Calculated properties

With PBEsol on HSE06 geometries, we obtain for the B_Si-Crᵢ complex in diamond cubic silicon (charge +1, spin 2, about Cs symmetry, nucleus: Cr with 1 B at 2.23 Å and 9 Si at 2.47 to 2.82 Å, part of the defect and with the most spin) (remark: transition-metal guests' couplings missed their lab check; the orbital term is left out, and may be large) an isotropic ⁵³Cr hyperfine coupling a of 14.3 MHz and an axial ⁵³Cr hyperfine coupling b (A∥ = a + 2b) of 1.91 MHz.
With HSE, we obtain for the point defect Cr_Si in beta-silicon nitride (charge -1, spin 3/2, about Cs symmetry, nucleus: Cr with 4 N at 1.89 to 1.91 Å, part of the defect and with the most spin) (remark: transition-metal guests' couplings missed their lab check; the orbital term is left out, and may be large) an isotropic ⁵³Cr hyperfine coupling a of 22.6 MHz and an axial ⁵³Cr hyperfine coupling b (A∥ = a + 2b) of 5.60 MHz.